| Crystal | System | Theory | Remark | Quadrupole coupling constant C_Q of ¹¹⁵In [MHz] |
|---|---|---|---|---|
| a-InGaZnO4 model prepared by cooling at 270 K/ps | In atom (bonded to 4 O at 2.03 to 2.12 Å), defect-free, quenched sample 7 | r²SCAN with semicore states | such values missed their lab check, which had only other elements; a learned potential made the glass | 214 |